Simulation summary

When KBa2SbS4 (space group Cm) is calculated with r²SCAN+rVV10, the net spin moment is 0.00 μB per atom.